gas-phase dissociative ionization e⁻ + Cu(acac)(NCMe) → Cu(NCMe) + acac⁺ (rearranged) + 2 e⁻, NCMe: acetonitrile, acac: acetylacetonato by PBE0-D3(BJ)//ωB97X-D3(BJ) (remark: not checked against measurements) → reaction threshold energy from thermochemistry at 0 K 12.45 eV
ZnO, point defect As_Zn, q = +1, defect density 1×10²⁰ cm⁻³, without phonon-carrier scattering, orientational average by HSE06 (partly with r²SCAN force constants) + T-matrix and Boltzmann transport (remark: the same calculation in r2SCAN missed its lab check on dopants that give free carriers) → κ_lat at 300 K with the defects modeled as pure mass disorder 53.8 W/m-K